Simulation summary

According to rev-vdW-DF2, the band of the C-C stretch of CH3 bonded to C (one mode per cell) at the reacting site before the step Et* → CH2=CH2* + H* (earlier: Et is adsorbed alone) on adsorbate-free Mo(110) (1.1 nm² surface cell) (remark: not checked against measurements) has an IR band intensity per simulation cell (electric field along the surface normal) of 0.1 km/mol.
According to r2SCAN+rVV10 on r2SCAN geometries, one impact of a neutral 5 eV F atom on unsupported monolayer h-BN (incident along the normal, on a line that passes 0.71 Å from B at the top and 0.73 Å from N at the top, slab at 0 K) (remark: not checked against measurements; one trajectory, not a mean) has a ΔE_final of the relaxed F-holding slab and everything that left it, at rest, relative to the untouched slab plus free F of -1.46 eV.
At the r2SCAN+rVV10 level, the reaction H2(g) + CH3* → H* + CH4(g) (exchange with a surface group; the molecule's H atom bonds to the surface group's C atom, and the rest of the molecule stays on the surface) at a surface In atom on otherwise clean InP(110) surface (with an H-terminated P neighbour, 1.47 nm² supercell) shows a ZPE(TS) − ZPE(adsorbed state) of 0.00 eV, a zero-point correction to ETS, with the separated reactants as the zero of energy of 0.06 eV, a ΔE_ZPE of adsorption, prior to reaction of 0.06 eV and a zero-point energy correction to the reaction energy from the separated reactants to the separated products of 0.14 eV.
According to HSE06+rVV10 on r2SCAN+rVV10 geometries, one Sc atom on free-standing monolayer 1H-WS2 with two neighbouring S vacancies in the upper face (remark: the same calculation in r2SCAN+rVV10 missed its lab check) has a binding strength at the deepest site, measured from the isolated atom (positive if bound) of 4.88 eV, an energy of the transition state for crossing the sheet, with the free atom as zero of 0.47 eV, an energy at the most stable site relative to an adatom on the pristine sheet of -3.45 eV and a transition-state energy for passing through the sheet, relative to an adatom on the pristine sheet of 1.90 eV.
At the HSE level, a B_Se center in MgZnSe2 (P-4m2) (atomically ordered alloy) shows a zero-phonon line for hole capture in charge state -1 of 1.50 eV, a reorganization energy for hole capture by the q = -1 defect of 0.56 eV, an avg. phonon energy (h⁺ capture at q = -1) of 30 meV, a HR factor S, lower limit (h⁺ capture, charge state -1) of 18.7, a classical activation energy for non-radiative capture of a hole by the defect with charge -1 of 0.40 eV and an Eem (radiative h⁺ capture, initial charge -1) of 0.95 eV.
According to DD-PBE0 on HSE06 geometries, the N_O–Sr_Hf pair in HfZrO4 (Pc) (polar orthorhombic phase, Hf and Zr in alternate (001) planes, charge 0, spin 1/2, on the O site with 2 Hf and 1 Zr at a mean 2.11 Å, about C1 symmetry, nucleus: Hf with 7 O at 1.99 to 2.64 Å and 1 N at 2.17 Å, 2.17 Å from the atom with the most spin) (remark: the isotropic part lacks core polarization) has an isotropic hyperfine coupling constant of ¹⁷⁷Hf of -14.7 MHz and a ¹⁷⁷Hf dipolar HFC A_dip (A∥ = A_iso + 2A_dip) of 0.90 MHz.
According to RPBE at r2SCAN's lattice, a C_O center in ferroelectric orthorhombic HfO2 (q = -2, 4-coordinate O site, point group C1) has an average C–Hf bond length over 4 bonds to the defect C of 2.101 Å.
According to r2SCAN+rVV10, the band of the rock of CH3 bonded to Si (mixed with the antisymmetric Si-C stretch of CH3 bonded to Si; the 3rd highest in wavenumber of 3 such; 2 modes per cell) at the reacting site before the step O-SiMe3* + AlMe3 → O-AlMe2* + SiMe4 (earlier: SiMe3(NMe2) binds at O-H and loses NMe2 as HNMe2) on hydroxylated (0001) surface of α-Al2O3 at a bridging OH coverage of 15.3 nm⁻² (1.4 nm² surface cell) (remark: not checked against measurements) has an IR band intensity per simulation cell (electric field along the surface normal) of 13 km/mol.
At the RPBE at r2SCAN's lattice level, the B_Ga–In_Ga pair in wurtzite GaN (P6_3mc) (charge 0, C1 symmetry, local vibrational mode: the 3rd highest of 7 found about its light atoms) (remark: the defect has a further local mode, which wasn't calculated; may lie within the host's longitudinal optical band) shows a mode frequency (harmonic) of 751 1/cm.
According to RPBE ΔSCF on r2SCAN+rVV10 geometries, a surface Ni atom (bonded to 5 Si, and to Ti of the adsorbate; 0.1 Å below the adsorbate-free surface's top heavy atom) beside reacted TiBr4 (split into Br3Ti (on Ni and Si) and Br (on Si)) on clean NiSi(010) surface (indexed in Pnma with b as the shortest axis) (adsorbed at an areal density of 0.89/nm²) (remark: its lab check passed, but had no case like this; the thin slab distorts; the surface is metastable, as it has a lower form; other products may be lower) has a Ni 2p3/2 chemical shift referenced to the substrate's own Ni 2p3/2 line of -0.29 eV.
At the PBE0-D3(BJ)/SMD//B3LYP-D4 level, the wet-etch step in which aqueous NH2O⁻ breaks the Ge-H bond of SiGe (modeled as the cluster GeH(SiH3)2-H) (reactants plus 3 explicit H2O, etchant conc. 1 M, direct non-adduct route) (remark: this method missed its lab check; ωB97M-V's barriers for Ge and SiGe are far above those from measured etch rates) shows a Δ‡G at 25 °C (greatest increase from the reactants or any preceding local minimum) of 124.1 kJ mol⁻¹ and a per-bond log10 TST rate (rate in s⁻¹) for 1 M etchant at T = 25 °C of -9.0.
According to r²SCAN, an In atom (bonded to 5 O; 3.50 Å from the defect) at an O vacancy holding two H (charge +2; as one H on metal and a hydroxyl; the missing O was bonded to 2 In and 1 Ga; nearest metals Ga at 1.9 Å, In at 2.3 Å, In at 2.4 Å, In at 3.4 Å and Ga at 3.5 Å) in amorphous ternary oxide containing indium and gallium in a mole ratio of 1 to 2 (remark: not checked against measurements; a learned potential made the glass; includes a lasting rearrangement of the glass; without the cell's charged background, about 0.2 eV higher per unit of positive charge; with the core hole its sign may differ) has an initial-state In 1s core-level binding energy shift relative to the In average in the defect-free film of 0.16 eV and a change in the atom's initial-state In 1s binding energy on introducing the defect of 0.03 eV.
According to RPBE on rescaled rev-vdW-DF2 geometries, inward diffusion of P at the Al/Sc-terminated Al3Sc(111) surface (1.1 P atoms/nm², from its most stable site on the surface to that up to 2.15 Å deep) (remark: not checked against measurements; the saddle leads to a state with a displaced host atom) has an overall energy barrier without zero-point correction of 1.71 eV.
According to TASK, oxygen vacancy near the Al2O3/Si(001) interface (5.3 Å deep in a-Al2O3 on the lower Si(001) face, interface 2, 3 Al neighbours) (remark: one site in one model; a metastable level in HSE06; the same calculation in HSE06 missed its lab check) has a (+1/0) charge transition level above the Si VBM of 0.02 eV.
At the rev-vdW-DF2 level, the band of the N-H stretch of weakly hydrogen-bonded NH bonded to two Si (2 modes per cell) at the reacting site before the step Ru(chd)(CO)3 → Ru(chd)(CO)2* + CO (chd = 1,3-cyclohexadiene) on (0001) face of beta-Si3N4 carrying 6.0 NH2 sites and 6.0 NH sites per nm² (1.5 nm² surface cell) shows a ⟨d⟩ of the stretching bonds of 1.032 Å.
According to harmonic transition-state theory on r2SCAN+rVV10//rev-vdW-DF2, the reaction Ir(C2H4)2(acac)* → Ir(C2H4)2* + acac* on Ir(111) precovered with 15.5 Zn per nm² (1.61 nm² cell, acac: acetylacetonate) (remark: the same calculation in rev-vdW-DF2 missed its lab check on clean surfaces' barriers; the barrier may be far too high, as the path may not begin at the reactant's lowest pose; the saddle is mainly another motion than the bond's breaking; may be too fast, as any rise to the separated fragments isn't counted) has a lg(k_fwd/s⁻¹) at 200 °C of 9.1, a lg(k_fwd/s⁻¹) at 300 °C of 9.6, a lg(k_fwd/s⁻¹) at 400 °C of 10.0 and a log10 of the reactive sticking coefficient at 300 °C of -0.3.
According to ωB97M-V//ωB97X-D3(BJ), the ligand-exchange pathway from RhF6 + AlI3 to RhF5I + AlFI2 in the gas phase (remark: not checked against measurements; spin-contaminated; a ground state's spin is unsure) has an enthalpy change from reactants to products at 298 K of -229.1 kJ mol⁻¹, a Gibbs free energy of the products relative to the reactants at 100 °C and 1 bar of -241.0 kJ mol⁻¹, a Gibbs free energy of the products relative to the reactants at 200 °C and 1 bar of -244.1 kJ mol⁻¹, a Gibbs free energy of the products relative to the reactants at 300 °C and 1 bar of -247.3 kJ mol⁻¹ and a Gibbs free energy of the products relative to the reactants at 400 °C and 1 bar of -250.4 kJ mol⁻¹.
At the LAK on r2SCAN geometries level, an O atom (bonded to 2 Ga and 1 Zn; 2.90 Å from the defect) at an O vacancy (charge +2; the missing O was bonded to 2 Ga and 1 Zn; nearest metals Ga at 2.1 Å, Zn at 2.1 Å, Ga at 2.5 Å, Zn at 2.8 Å and Ga at 3.1 Å) in amorphous ternary oxide containing gallium and zinc in a mole ratio of 2 to 1 (remark: such values missed their lab check; a learned potential made the glass; includes a lasting rearrangement of the glass) shows a nuclear quadrupole coupling constant C_Q of ¹⁷O of 3.83 MHz.
According to PBEsol with a finer k-mesh on r2SCAN+rVV10 geometries, a ferroelectric Pca2_1 Hf0.5Zr0.5O2(001) film sandwiched between Ta-terminated TaC(111) electrodes under short-circuit conditions (8 cation planes thick, ordered alloy, rock-salt TaC strained to fit the film, abrupt single-domain model, polarization counted from cubic fluorite, polarized from bottom to top, with one O moved from the film's outermost layer into the electrode at the top interface, one per 79 Å², neutral cell) (remark: the same calculation in r2SCAN+rVV10 missed its lab check; an electrode reconstructed; the defect may be spread over several sites) has an energy to transfer that O atom into the electrode of 2.85 eV.
At the r2SCAN-D4/SMD//B3LYP-D4 level, the H3PO4-assisted Si(NH2)3-N(SiH3)2 + H2O reaction (aqueous Si–N cleavage, silicon nitride cluster model) (3 additional explicit water molecules, 1 M etchant, associative mechanism) (remark: this method missed its lab check; the change with temperature is unreliable; probably overstates the barrier, as another protonated group would leave first; another of the molecules may react from a side branch more easily; ωB97M-V's Si-N barriers are far below those from measured etch rates) shows a per-bond log10 TST rate (rate in s⁻¹) for 1 M etchant at T = 80 °C of 3.9 and a per-bond log10 TST rate (rate in s⁻¹) for 1 M etchant at T = 160 °C of 5.5.
At the r2SCAN ΔSCF level, a Ga atom (neighbours O at 1.89, 1.91, 1.94, 2.00 and 2.01 Å; nearest metal In at 3.11 Å) in amorphous oxide with a metal composition of In:Ga:Zn = 2:3:1 (sample 6, generated by quenching, no defect introduced) (remark: not checked against measurements; a learned potential made the glass) shows a XPS chemical shift ΔEb of the Ga 2p level relative to its mean in the defect-free film of -0.13 eV.
According to DD-PBE0 on HSE06 geometries, the Sc_Si–Ti_Si pair in 4H-SiC (P6_3mc) (4H polytype, charge 0, spin 1/2, on the quasi-cubic site of Si and the quasi-cubic site of Si, about C1 symmetry, nucleus: C with 4 Si at 1.87 to 1.90 Å, 2.8 Å from the atom with the most spin, the lower in isotropic coupling's size of 2 such) has an A_iso(¹³C) of 12.6 MHz, an anisotropic ¹³C HFC A_aniso (A∥ = A_iso + 2A_aniso) of 7.32 MHz and a Voronoi spin population of the atom of 0.066 electrons.
At the optB88-vdW//rev-vdW-DF2 level, the reaction Pt(MeCp)(CH3)3(g) + 9 H2O(g) → Pt(s) + 9 CO(g) + 17 H2(g) (remark: this method missed its lab check, putting depositions too far uphill) shows a ΔEel for the reaction of 13.94 eV, a reaction free energy ΔG(T = 200 °C, pi = 1 bar for each gas) of 0.74 eV, a reaction free energy ΔG(T = 300 °C, pi = 1 bar for each gas) of -1.28 eV and a reaction free energy ΔG(T = 400 °C, pi = 1 bar for each gas) of -3.33 eV.
According to r2SCAN molecular dynamics, one impact of a neutral 15 eV Ar atom on single WS2 sheet (0° incidence, targeted 0.1 Å from the highest atom, which is S, passing 0.10 Å from S level with the top and 1.73 Å from W 1.6 Å under the top, 0 K slab, z positive into the surface from the host's highest atom) (remark: one trajectory, not a mean) has a projectile KE after 81.5 fs of 3.01 eV, a projectile KE after 96.8 fs of 4.46 eV and a projectile KE after 110.6 fs of 4.64 eV.
At the PBE0-D3(BJ)//ωB97X-D3(BJ) level, the product complex for the gas-phase ligand-exchange reaction BBr3 + AlI3 → BBr2I + AlBrI2 (calculated as a singlet) (remark: not checked against measurements) shows a ΔH(298 K) relative to separated reactants of -32.4 kJ mol⁻¹.
According to G0W0@ωB97X-D3(BJ)//ωB97X-D3(BJ), gaseous Co(C2H4) (name: (ethylene)cobalt) (remark: not checked against measurements; a ground state's spin is unsure; spin-contaminated) has an electron binding energy of occupied level 1, numbered downward from the highest with degenerate levels taken together of 5.9 eV, an electron binding energy of occupied level 2, numbered downward from the highest with degenerate levels taken together of 7.6 eV, an electron binding energy of occupied level 3, numbered downward from the highest with degenerate levels taken together of 7.8 eV, an electron binding energy of occupied level 4, numbered downward from the highest with degenerate levels taken together of 7.8 eV, an electron binding energy of occupied level 5, numbered downward from the highest with degenerate levels taken together of 8.8 eV and an electron binding energy of occupied level 6, numbered downward from the highest with degenerate levels taken together of 8.9 eV.
At the TASK level, an O vacancy near the interface of HfO2 on SiO2 on Si(110) (0.1 Å into the amorphous HfO2 from interface 2, the first interface of SiO2 with HfO2, at a site bonded to 2 Hf + 1 Si) (remark: one site in one model; shallow levels aren't counted; a nearby site is lower; a lower state of another sort isn't counted; a lower structure may be missing) shows an equilibrium charge state at EF = E_VBM of Si of 2 e and a charge state of lowest formation energy at the Si conduction band minimum of 0.00 e.
At the r2SCAN+rVV10//rev-vdW-DF2 level, the reaction SiHCl3* → SiHCl2* + Cl* on Si-terminated PtSi(011) (axes b < a < c) precovered with 15.8 Si per nm² (supercell area of 1.58 nm²) (remark: the same calculation in rev-vdW-DF2 missed its lab check on clean surfaces' barriers; the search may have missed a lower arrangement of the layer; the saddle is mainly another motion than the bond's breaking; the clean surface's value is doubtful; it binds differently on the clean surface) shows a ΔΔE_TS (covered − clean, each vs. gas phase) of 0.09 eV.
According to HSE, a P_O center in rutile SnO2 (P4_2/mnm) (N↑ − N↓ equivalent to 0 μB at q = +7 and 1 μB at q = +6, higher-lying local minimum at q = +6) (remark: it has rearranged away from the named sites; one charge is never the lowest (negative U); an unsure charge correction; such energies were too low in their lab check) has a vertical absorption energy for exciting an electron from the defect at charge +6 to the conduction band of 2.37 eV and a vertical luminescence energy for valence-band hole capture, initial defect charge +6 of 0.50 eV.
According to r2SCAN-D4//ωB97X-D3(BJ) (ωB97X-V for some structures), the product complex for the gas-phase ligand-exchange reaction WOF4 + In(CH3)3 → WO(CH3)F3 + In(CH3)2F (calculated as a singlet) (remark: not checked against measurements) has a ΔH(298 K) relative to separated reactants of -118.6 kJ mol⁻¹.
According to PBEsol on HSE06 geometries, the Ge_Si–Sn_Si pair in low quartz (SiO2) (charge -1, spin 1/2, about C1 symmetry, nucleus: Ge with 4 O at 1.71 to 1.75 Å, part of the defect, 3.0 Å from the atom with the most spin) (remark: a lower, rearranged state exists; the isotropic part lacks core polarization) has a ⁷³Ge Fermi contact hyperfine interaction of -5.58 MHz and a ⁷³Ge axial hyperfine parameter b (defined by A∥ = a + 2b) of 0.14 MHz.
At the r2SCAN ΔSCF on r2SCAN+rVV10 geometries level, a Cl atom (bonded to 2 Zr of the surface) of reacted SOCl2 (split into ClOS (on O and Zr) and Cl (on Zr)) on clean (-111)-oriented monoclinic ZrO2 surface (adsorbed at an areal density of 0.75/nm²) (remark: its lab check passed, but had no case like this; other products may be lower) shows an EB(Cl 2p3/2) (adsorbate-free surface E_vac = 0, calibrated to one experimental line) of 203.32 eV.